Co at the Σ7 (321)[-111] symmetric tilt grain boundary in fcc Cu, substituting for Cu 3.0 Å from the boundary plane, one solute atom per 0.96 nm²; DFT-r2SCAN (remark: this method missed its lab check); ΔE_seg (bulk Cu substitutional reference, negative = exothermic segregation) -0.02 eV